Computed values

* SiH3(NMe2) adsorbed on dried amorphous SiO2, with strained, exposed Si and 1.4 free OH per nm², coverage 0.69 per nm², reacted: split into SiC2H8N (on O) and H (on Si), 1 Si-H bond opened: r2SCAN+rVV10 (remark: this method missed its lab check; one small patch, and a learned potential made the glass; the surface is metastable, as it has a lower form; other products may be lower) reactive adsorption energy from the gas (negative if exothermic) -3.32 eV
* gaseous CoCl3, name: cobalt trichloride: ωB97M-V//ωB97X-D3(BJ) cation relaxation energy (E_rearranged − E_neutral geometry) -0.83 eV, ΔE_relax (anion, neutral geometry → anion geometry) -0.37 eV
* orthorhombic antipolar HfO₂ (space group No. 61, Pbca) containing ytterbium on 18.8% of its cation sites and charge-balancing oxygen vacancies on 4.69% of its O sites, stress-free, one quasi-random Hf26Yb6O61 cell: r2SCAN+rVV10 (remark: not checked against measurements; the antipolar phase is strongly distorted; 4f levels left out) calculated VBM–CBM gap (counting any defect levels) 4.61 eV
* amorphous In-Ga-Zn oxide (In:Ga:Zn = 2:1:2), Ga atom (with a share of the trapped electrons; neighbours O at 1.88, 1.97, 2.16 and 2.35 Å; nearest metal Zn at 2.65 Å; 1.62 Å from the defect) at an O vacancy (charge 0; the missing O was bonded to 1 In, 1 Ga and 1 Zn; nearest metals Ga at 1.6 Å, Zn at 1.6 Å, In at 2.0 Å, In at 3.5 Å and Ga at 3.6 Å): LAK ΔSCF on r2SCAN geometries (remark: not checked against measurements; a learned potential made the glass) Ga 2p chemical shift in binding energy, referenced to the average of all Ga sites in the defect-free film -0.36 eV